1. amorphous In-Zn-O with In:Zn = 1:2, O atom (bonded to 1 In and 3 Zn at 2.05 to 2.16 Å), pristine, quenched model 6: r²SCAN (remark: such values missed their lab check; a learned potential made the glass) ¹⁷O quadrupolar coupling constant C_Q 5.72 MHz, quadrupolar asymmetry parameter η_Q 0.30
2. amorphous In-Ga-O with In:Ga = 1:5, O atom (bonded to 2 In and 1 Ga; 2.87 Å from the defect) at an O vacancy holding one H (charge +1; as H on metal; the missing O was bonded to 1 In and 2 Ga; nearest metals Ga at 1.6 Å, Ga at 2.0 Å, In at 2.5 Å, Ga at 3.3 Å and Ga at 3.6 Å): HSE06 on r2SCAN geometries (remark: such values missed their lab check; a learned potential made the glass) ¹⁷O quadrupolar coupling constant C_Q 4.92 MHz
3. amorphous In-Zn-O with In:Zn = 1:3, O atom (of a hydroxyl; neighbours Zn at 2.00 Å (which has 4 O), Zn at 2.01 Å (4 O), Zn at 2.07 Å (5 O); H at 0.968 Å; 0.97 Å from the defect) at an O vacancy holding two H (charge +2; as one H on metal and a hydroxyl; the missing O was bonded to 3 In and 1 Zn; nearest metals Zn at 1.7 Å, In at 2.0 Å, In at 2.6 Å, In at 3.0 Å and In at 3.6 Å): LAK on r2SCAN geometries (remark: such values missed their lab check; a learned potential made the glass) ¹⁷O quadrupolar coupling constant C_Q -6.67 MHz, quadrupolar asymmetry parameter η_Q 0.05
4. amorphous mixed oxide of indium, gallium and zinc in the atomic proportions 10:1:1, O atom (bonded to 4 In at 2.18 to 2.26 Å), pristine, quenched model 5: r²SCAN (remark: such values missed their lab check; a learned potential made the glass) ¹⁷O quadrupolar coupling constant C_Q 2.95 MHz, quadrupolar asymmetry parameter η_Q 0.33
5. amorphous In-Ga-O with In:Ga = 3:1, O atom (bonded to 4 In; 2.52 Å from the defect) at interstitial H (charge -1; as H on metal; nearest metals In at 1.9 Å, In at 2.0 Å, Ga at 2.7 Å, In at 3.2 Å and In at 3.2 Å): HSE06 on r2SCAN geometries (remark: such values missed their lab check; a learned potential made the glass; usually not the lowest form at this charge; includes a lasting rearrangement of the glass) ¹⁷O quadrupolar coupling constant C_Q 2.76 MHz
6. amorphous In-Ga-Zn oxide (In:Ga:Zn = 1:1:2), O atom (bonded to 1 In, 1 Ga and 1 Zn; 3.71 Å from the defect) at interstitial H (charge -1; as a hydroxyl; nearest metals Ga at 2.3 Å, Zn at 2.5 Å, Ga at 2.5 Å, Ga at 2.8 Å and Zn at 3.0 Å): LAK on r2SCAN geometries (remark: such values missed their lab check; a learned potential made the glass; metals trap two of the electrons, and in HSE06 such forms are almost never as stable as charge +1; includes a lasting rearrangement of the glass; the sign means little, as η is near 1) ¹⁷O quadrupolar coupling constant C_Q 5.25 MHz
7. amorphous Ga-Zn-O with Ga:Zn = 1:5, O atom (bonded to 1 Ga and 3 Zn; 3.45 Å from the defect) at an O vacancy holding two H (charge 0; as two H on metals; the missing O was bonded to 4 Zn; nearest metals Zn at 2.0 Å, Zn at 2.1 Å, Zn at 2.4 Å, Zn at 2.8 Å and Zn at 2.9 Å): HSE06 on r2SCAN geometries (remark: such values missed their lab check; a learned potential made the glass; includes a lasting rearrangement of the glass) ¹⁷O quadrupolar coupling constant C_Q -3.40 MHz
8. amorphous mixed oxide of indium, gallium and zinc in the atomic proportions 2:1:1, O atom (bonded to 3 In; to 4 In without the defect; 3.09 Å from the defect) at an O vacancy holding two H (charge 0; as two H on metals; the missing O was bonded to 1 In, 2 Ga and 1 Zn; nearest metals Ga at 1.7 Å, Zn at 1.8 Å, In at 2.2 Å, Ga at 3.1 Å and In at 3.7 Å): r²SCAN (remark: such values missed their lab check; a learned potential made the glass) ¹⁷O quadrupolar coupling constant C_Q 3.68 MHz, quadrupolar asymmetry parameter η_Q 0.49
9. amorphous In-Zn-O with In:Zn = 2:1, O atom (bonded to 2 In and 2 Zn; 3.86 Å from the defect) at interstitial H (charge +1; as a hydroxyl; nearest metals Zn at 2.4 Å, In at 2.6 Å, In at 2.8 Å, In at 2.9 Å and In at 3.0 Å): LAK on r2SCAN geometries (remark: such values missed their lab check; a learned potential made the glass; the structure isn't a minimum in HSE06; the sign means little, as η is near 1) ¹⁷O quadrupolar coupling constant C_Q -2.22 MHz
10. amorphous In-Zn-O with In:Zn = 1:1, O atom (bonded to 4 In; 2.95 Å from the defect) at an O vacancy holding two H (charge 0; as two H on metals; the missing O was bonded to 2 In and 2 Zn; nearest metals Zn at 2.0 Å, In at 2.1 Å, Zn at 2.5 Å, In at 2.7 Å and In at 3.4 Å): r²SCAN (remark: such values missed their lab check; a learned potential made the glass; the structure isn't a minimum in HSE06) ¹⁷O quadrupolar coupling constant C_Q -1.82 MHz, quadrupolar asymmetry parameter η_Q 0.49
11. amorphous mixed oxide of indium, gallium and zinc in the atomic proportions 1:2:1, O atom (bonded to 2 Ga and 1 Zn; 2.42 Å from the defect) at interstitial H (charge -1; as a hydroxyl; nearest metals Zn at 2.3 Å, Zn at 2.4 Å, Ga at 2.6 Å, Zn at 2.8 Å and Ga at 3.1 Å): r²SCAN (remark: such values missed their lab check; a learned potential made the glass; metals trap two of the electrons, and in HSE06 such forms are almost never as stable as charge +1) ¹⁷O quadrupolar coupling constant C_Q 6.11 MHz, quadrupolar asymmetry parameter η_Q 0.75
12. amorphous In-Ga-Zn oxide (In:Ga:Zn = 1:4:1), O atom (bonded to 3 Ga; 2.84 Å from the defect) at interstitial H (charge +1; as a hydroxyl; nearest metals Ga at 2.4 Å, Zn at 2.5 Å, In at 2.6 Å, In at 2.8 Å and Zn at 3.4 Å): LAK on r2SCAN geometries (remark: such values missed their lab check; a learned potential made the glass) ¹⁷O quadrupolar coupling constant C_Q 5.28 MHz
13. amorphous Ga-Zn-O with Ga:Zn = 1:2, O atom (neighbours Zn at 1.80 Å (which has 3 O), Ga at 1.89 Å (4 O), Zn at 1.99 Å (5 O), Zn at 2.16 Å (4 O); 3.59 Å from the defect) at an O vacancy (charge +2; the missing O was bonded to 1 Ga and 3 Zn; nearest metals Zn at 2.5 Å, Zn at 2.7 Å, Zn at 2.8 Å, Zn at 2.9 Å and Ga at 3.0 Å): r²SCAN (remark: such values missed their lab check; a learned potential made the glass; includes a lasting rearrangement of the glass) ¹⁷O quadrupolar coupling constant C_Q 2.98 MHz, quadrupolar asymmetry parameter η_Q 0.65
14. In2O3 (amorphous), O atom (bonded to 3 In at 2.06 to 2.10 Å), pristine, quenched model 5: r²SCAN (remark: such values missed their lab check; a learned potential made the glass) ¹⁷O quadrupolar coupling constant C_Q 5.21 MHz, quadrupolar asymmetry parameter η_Q 0.24
15. Ga2O3 (amorphous), O atom (bonded to 3 Ga at 1.86 to 1.92 Å) (the lower in coupling of 2 such), pristine, quenched model 7: HSE06 on r2SCAN geometries (remark: such values missed their lab check; a learned potential made the glass) ¹⁷O quadrupolar coupling constant C_Q 6.59 MHz
16. amorphous In-Ga-O with In:Ga = 1:1, O atom (bonded to 3 Ga; 2.34 Å from the defect) at an O vacancy with one H 3.2 Å away (charge -1; as H on metal; the missing O was bonded to 1 In and 2 Ga; the metals nearest to the vacant site are In at 1.7 Å, Ga at 1.7 Å, Ga at 2.2 Å, Ga at 2.6 Å and Ga at 3.5 Å): HSE06 on r2SCAN geometries (remark: such values missed their lab check; a learned potential made the glass; metals trap two of the electrons, and in HSE06 such forms are almost never as stable as charge +1; includes a lasting rearrangement of the glass) ¹⁷O quadrupolar coupling constant C_Q 6.12 MHz
17. amorphous mixed oxide of indium, gallium and zinc in the atomic proportions 1:3:2, O atom (bonded to 2 Ga and 1 Zn; 3.45 Å from the defect) at an O vacancy holding one H (charge -1; as H on metal; the missing O was bonded to 2 Ga and 1 Zn; nearest metals Ga at 1.5 Å, Ga at 1.7 Å, Zn at 2.3 Å, Ga at 3.2 Å and Ga at 3.3 Å): HSE06 on r2SCAN geometries (remark: such values missed their lab check; a learned potential made the glass; metals trap two of the electrons, and in HSE06 such forms are almost never as stable as charge +1) ¹⁷O quadrupolar coupling constant C_Q 4.33 MHz
18. amorphous InGaZnO4 of low density (5.24 g/cm³), O atom (bonded to 2 In, 1 Ga and 1 Zn; 3.09 Å from the defect) at an O vacancy with one H 3.9 Å away (charge -1; as H on metal; the missing O was bonded to 2 In and 1 Ga; the metals nearest to the vacant site are In at 1.6 Å, In at 2.0 Å, In at 2.9 Å, In at 3.5 Å and Ga at 3.5 Å): r²SCAN (remark: such values missed their lab check; a learned potential made the glass; metals trap two of the electrons, and in HSE06 such forms are almost never as stable as charge +1) ¹⁷O quadrupolar coupling constant C_Q 1.86 MHz, quadrupolar asymmetry parameter η_Q 0.52
19. amorphous Ga-Zn-O with Ga:Zn = 1:1, O atom (bonded to 3 Ga; 3.16 Å from the defect) at interstitial H (charge +1; as a hydroxyl; nearest metals Ga at 2.4 Å, Zn at 2.6 Å, Zn at 2.6 Å, Ga at 2.6 Å and Zn at 2.7 Å): r²SCAN (remark: such values missed their lab check; a learned potential made the glass) ¹⁷O quadrupolar coupling constant C_Q 6.07 MHz, quadrupolar asymmetry parameter η_Q 0.39
20. amorphous mixed oxide of indium, gallium and zinc in the atomic proportions 3:2:1, O atom (bonded to 1 In and 2 Ga; 3.02 Å from the defect) at interstitial H (charge -1; as H on metal; nearest metals Ga at 1.5 Å, In at 2.3 Å, Ga at 3.4 Å, Ga at 3.7 Å and Zn at 3.8 Å): HSE06 on r2SCAN geometries (remark: such values missed their lab check; a learned potential made the glass; usually not the lowest form at this charge; includes a lasting rearrangement of the glass) ¹⁷O quadrupolar coupling constant C_Q 3.98 MHz
21. amorphous mixed oxide of indium, gallium and zinc in the atomic proportions 2:1:3, O atom (bonded to 1 In and 3 Zn; to 4 Zn without the defect; 2.71 Å from the defect) at an O vacancy holding one H (charge +1; as H on metal; the missing O was bonded to 1 Ga and 2 Zn; nearest metals Ga at 1.8 Å, Zn at 1.9 Å, Zn at 2.1 Å, Zn at 2.9 Å and Ga at 3.3 Å): LAK on r2SCAN geometries (remark: such values missed their lab check; a learned potential made the glass) ¹⁷O quadrupolar coupling constant C_Q 1.29 MHz
22. amorphous mixed oxide of indium, gallium and zinc in the atomic proportions 2:1:2, O atom (bonded to 2 In and 2 Zn at 1.96 to 2.26 Å), pristine, quenched model 5: r²SCAN (remark: such values missed their lab check; a learned potential made the glass) ¹⁷O quadrupolar coupling constant C_Q -3.04 MHz, quadrupolar asymmetry parameter η_Q 0.14
23. amorphous In-Ga-O with In:Ga = 1:2, O atom (neighbours Ga at 1.90 Å (which has 4 O), Ga at 1.95 Å (4 O), Ga at 2.16 Å (5 O), In at 2.29 Å (6 O); 2.85 Å from the defect) at an O vacancy holding one H (charge -1; as H on metal; the missing O was bonded to 1 In and 2 Ga; nearest metals Ga at 1.5 Å, In at 1.6 Å, Ga at 2.3 Å, Ga at 3.3 Å and In at 3.4 Å): r²SCAN (remark: such values missed their lab check; a learned potential made the glass; metals trap two of the electrons, and in HSE06 such forms are almost never as stable as charge +1) ¹⁷O quadrupolar coupling constant C_Q -2.85 MHz, quadrupolar asymmetry parameter η_Q 0.34
24. amorphous Ga-Zn-O with Ga:Zn = 5:1, O atom (bonded to 2 Ga and 1 Zn; 2.55 Å from the defect) at an O vacancy (charge 0; the missing O was bonded to 2 Ga and 1 Zn; nearest metals Ga at 1.2 Å, Ga at 1.6 Å, Zn at 2.5 Å, Ga at 3.1 Å and Ga at 3.3 Å): HSE06 on r2SCAN geometries (remark: such values missed their lab check; a learned potential made the glass) ¹⁷O quadrupolar coupling constant C_Q 5.11 MHz